{"formula": "solid Ga2(C6H14NO)2(Me)4 (C6H14NO has SMILES CC(C)N([O-])C(C)C)", "case": "hypothetical molecular crystal built by substitution in the Al analogue's structure, P-1, 1 f.u. in the primitive cell", "xc": "rev-vdW-DF2", "remark": "this method missed its lab check on differences between like compounds; melting and decomposition are ignored; this method overstates metal-organics' vapor pressures, on average over tenfold; this functional's sublimation energies depend on the pseudopotentials", "base-10 logarithm of the vapor pressure in Pa at 25 °C": -4.1, "base-10 logarithm of the vapor pressure in Pa at 100 °C": 0.4, "base-10 logarithm of the vapor pressure in Pa at 150 °C": 2.5, "base-10 logarithm of the vapor pressure in Pa at 200 °C": 4.1, "sublimation temperature at 1 Torr vapor pressure [K]": 414}
{"formula": "pristine monoclinic HfO2(-111)", "case": "recoil ejection of O from the surface, O bonded to 4 Hf atoms of the slab and 1.94 Å lower than the highest atom, initial velocity along the outward normal, 1.31 nm² supercell, T = 0 K", "xc": "r²SCAN", "remark": "on a coarse k-mesh that may miss the band edges", "theoretical Eg (slab, before recoil) [eV]": 4.60}
{"formula": "P21/c ZrO2 co-doped with 3.12% Y on the cation sublattice and 1.56% Cl on the anion sublattice", "case": "stress-free, Zr31YO63Cl SQS supercell, one configuration", "xc": "DFT-LDA", "average clamped static dielectric constant": 19.8, "lowest principal clamped static permittivity ε^S": 16.3, "intermediate principal low-frequency dielectric constant at constant strain, ionic plus electronic": 20.4, "largest eigenvalue of the static dielectric tensor at fixed strain": 22.6}
{"formula": "ordered ZnSe0.25S0.75", "sg": "P-43m, no. 215", "case": "P-for-S substitution, ordered phase of the alloy", "xc": "r²SCAN", "phosphorus Bader net charge at a total defect charge of -1 [e]": -0.93}
{"formula": "amorphous ternary oxide containing indium and gallium in a mole ratio of 1 to 2", "case": "Ga atom (bonded to 5 O at 1.88 to 2.16 Å), melt-quench model no. 5, without defects", "xc": "LAK on r2SCAN geometries", "remark": "such values missed their lab check; a learned potential made the glass", "gallium-71 quadrupolar coupling C_Q [MHz]": 22.3}
{"formula": "rock-salt MgO", "case": "complex of a Na-for-Mg substitution and a Ti-for-Mg substitution, charge -1, spin 1, about C2v symmetry, nucleus: O with 4 Mg at 2.01 to 2.10 Å, 1 Ti at 2.13 Å and 1 Na at 2.23 Å, 2.13 Å from the atom with the most spin, mean of 2 alike", "xc": "HSE", "isotropic part of the ¹⁷O hyperfine tensor [MHz]": 1.60, "anisotropic part b of the ¹⁷O hyperfine interaction (A∥ = a_iso + 2b) [MHz]": -2.08, "¹⁷O CQ [MHz]": 0.78, "ηQ": 0.63, "N↑ − N↓ in the atom's Voronoi cell [electrons]": 0.033, "PAW-sphere p spin population of the atom [electrons]": 0.005}
{"formula": "molybdenum (110) (clean starting surface, added nitrogen coverage 14.3 nm⁻²)", "case": "recoil ejection of N from the surface, outermost N atom with 2 N-Mo bonds to the surface, 8.372 eV recoil along the outward surface normal, 0.84 nm² cell, 0 K, single trajectory", "xc": "r2SCAN molecular dynamics", "surface-normal KE of N (t = 68.85 fs) [eV]": 0.71}
{"formula": "an extra Ir atom in amorphous TiSi2O6", "case": "charge +2, Fermi level at mid-gap, mean over cells' lowest sites", "xc": "r²SCAN", "remark": "not checked against measurements; a learned potential made the glass; the glass settled further in some cells", "formation energy in the Ir-rich limit (bulk Ir reference) [eV]": 3.50, "solution energy referenced to the isolated Ir atom [eV]": -3.60}
{"formula": "bare TiO2 anatase (101) surface", "case": "N atom (bonded to N and C) of intact adsorbed benzotriazole, at a coverage of 0.86/nm²", "xc": "HSE06 ΔSCF on r2SCAN+rVV10 geometries", "remark": "not checked against measurements", "core-level N 1s binding-energy shift (relative to N bonded to N and C in gaseous benzotriazole) [eV]": -0.15}
{"formula": "BiSbTe3", "sg": "P2/m, no. 10", "case": "Ru-for-Sb substitution, ordered phase of the alloy", "xc": "r2SCAN+rVV10 with HSE06 band edges", "remark": "an unsure finite-size correction; such peaks were too low in GaN; this method missed its lab check on levels", "peak emission energy Eem for electron capture at charge 0 (if radiative) [eV]": 0.38}
{"formula": "wurtzite AlN", "case": "complex of a Ge-for-Al substitution and a Zn-for-Al substitution, ground-state configuration in each charge state", "xc": "DD-r2SCAN", "remark": "the pair may not be bound; not checked against measurements", "V_rel (q = -2, EF = VBM) [Å³]": 13.5, "Ω_rel for q = -2 with EF at the conduction-band minimum [Å³]": -0.6, "biaxial strain coefficient of the formation energy ((001) plane, tensile strain positive) in charge state -2, Fermi energy at the valence-band maximum [meV/%]": -343, "minimum ∂E_form/∂ε over orientations, uniaxial tension along [100] with lateral relaxation, charge state -2, Fermi level at Ev [meV/%]": -126, "formation energy change per unit tensile strain under [100] uniaxial stress, highest value over orientations, q = -2, EF at the valence band maximum [meV/%]": -117}
{"formula": "amorphous ternary oxide containing gallium and zinc in a mole ratio of 2 to 1", "case": "O atom (bonded to 3 Ga; 3.77 Å from the defect) at interstitial H (charge -1; as a hydroxyl; nearest metals Ga at 2.4 Å, Zn at 2.7 Å, Ga at 2.7 Å, Ga at 3.0 Å and Zn at 3.1 Å)", "xc": "HSE06 on r2SCAN geometries", "remark": "such values missed their lab check; a learned potential made the glass; metals trap two of the electrons", "C_Q(¹⁷O) [MHz]": 3.85}